First-principles data

CuInTe2 (R3m) (-1.6% biaxial strain in the (0001) plane) was studied in PET-OMAD-S (machine-learned potential), where its E_strained − E_unstrained equals 4.590 meV atom⁻¹ and its mean biaxial stress (tension positive) equals -1.595 GPa. Cd3SeTe2 (Imm2) (+1.5% biaxial strain in the (010) plane, other dimensions held) was studied in bond-order (force field), where its E_strained − E_unstrained equals 4.232 meV atom⁻¹ and its mean biaxial stress (tension positive) equals 1.378 GPa.